First-principles data

| Crystal | Case | Functional | Remark | net GPC (Ir, 300 °C) [atoms/nm²] |
|---|---|---|---|---|
| thermal ALD of Ir on Ir(111) using sequential pulses of CpIr(CO)2, O2 and CH3OH | doses: 10 Pa for 2 s then 100 Pa for 10 s then 100 Pa for 10 s, with 5 s purges | a mean-field microkinetic model on rev-vdW-DF2 (worse than guessing on published processes) | this model missed its lab check; the precursor already loosens a ligand as it lands; the model has no sink for the precursor's carbon, so any that stays limits growth; by-products leave only because the model's crowding weakens their binding; self-limited growth | 2.8 |